Computed values

Task: estimate the r²SCAN result for C on O's site near the interface of amorphous HfO2 on amorphous InGaZnO4 (0.9 Å into the amorphous InGaZnO4 from interface 1) (remark: one site in one model; one charge is only metastable; includes a wider rearrangement of the stack; the same calculation in HSE06 missed its lab check).
Answer: thermodynamic charge-state transition energy (+4/+3) measured from the valence band top of amorphous InGaZnO₄ 3.21 eV, thermodynamic charge-state transition energy (+2/+1) measured from the valence band top of amorphous InGaZnO₄ 4.11 eV, thermodynamic charge-state transition energy (+2/0) measured from the valence band top of amorphous InGaZnO₄ 2.82 eV, thermodynamic charge-state transition energy (0/-1) measured from the valence band top of amorphous InGaZnO₄ 3.60 eV and thermodynamic charge-state transition energy (0/-2) measured from the valence band top of amorphous InGaZnO₄ 2.82 eV

Task: estimate the HISS result for As vacancy close to the In₀.₅Ga₀.₅As(110)/Al₂O₃ interface (site 9.1 Å inside In₀.₅Ga₀.₅As from interface 2, where the lower (110) face of In₀.₅Ga₀.₅As meets Al₂O₃, with 2 Ga and 2 In nearest neighbours) (remark: one site in one model; the same calculation in HSE06 missed its lab check).
Answer: disproportionation energy U_eff for 2 D^q → D^(q+1) + D^(q−1), q = +2 -0.58 eV, disproportionation energy U_eff for 2 D^q → D^(q+1) + D^(q−1), q = +1 1.39 eV, disproportionation energy U_eff for 2 D^q → D^(q+1) + D^(q−1), q = 0 -0.09 eV and disproportionation energy U_eff for 2 D^q → D^(q+1) + D^(q−1), q = -1 0.42 eV

Task: estimate the ωB97X-D3(BJ) result for the product complex (PC) for the silylation GaF₃(g) + Si₂Cl₆(g) → Ga(SiCl₃)F₂(g) + SiCl₃F(g) (singlet spin state).
Answer: r(Ga–F) of the scissile bond 2.25 Å, Mayer bond index of the Ga-F bond that the reaction cleaves 0.15, length of the Si-Si bond cleaved in the reaction 4.42 Å, MBO(Si–Si), bond broken by the reaction 0.00, Ga-Si internuclear distance for the bond formed in going from reactants to products 2.37 Å and Mayer bond order of the new Ga–Si bond made by the reaction 0.89

Task: estimate the r²SCAN on HSE06 geometries result for Hᵢ-Ti_Hf in orthorhombic HfO₂ in Pca2₁, orthorhombic (charge +2, spin 1/2, about C1 symmetry, nucleus: Ti with 7 O at 1.89 to 2.43 Å and 1 H at 2.33 Å, part of the defect, 2.07 Å from the atom with the most spin) (remark: transition-metal guests' couplings missed their lab check; much of the isotropic part may be the PAW potential's error; the electron may be partly the host's own; the orbital term is left out, and may be large; in a test radical the isotropic part was over 25% off the all-electron value).
Answer: A_iso(⁴⁷Ti) 6.83 MHz